| compound | theory | remark | result |
|---|---|---|---|
| one H2O molecule on free-standing graphene with a four-atom hole (one C and its three neighbours) | RPBE-D3(0) on r2SCAN+rVV10 geometries | r2SCAN+rVV10 missed its lab check on the few such cases measured; partly strain, at r2SCAN+rVV10's lattice constant | ΔE_TS for permeation (vs. free gas) 3.50 eV |
| one Cl2 molecule on free-standing monolayer 1H-MoS2 with a vacancy of one Mo and all its six S neighbours | r2SCAN+rVV10 | r2SCAN+rVV10 missed its lab check on the few such cases measured; the empty opening is metastable; one such state, which may not be the lowest | dissociative chemisorption energy with respect to the gas-phase reference -6.63 eV |